DFT results

Ti5Co in P4/mmm | r2SCAN (remark: doubtful: it includes the strain energy of another functional's geometry) | ΔH_f -0.09 eV/atom
TaRu2Al5 in I4/mmm | r²SCAN+rVV10 | ΔH_f -0.45 eV/atom